Calculated properties

HSE06 hybrid DFT gives an O interstitial complexed with a substitutional Nb impurity at the Hf site in monoclinic hafnium dioxide a total magnetic moment in charge state +3 of 0 μB.
HSE06 hybrid DFT gives Al on Ge's site next to P on Ge's site in α-quartz GeO2 [P3121] a total magnetic moment in charge state +1 of 1 μB and a total magnetic moment in charge state 0 of 0 μB.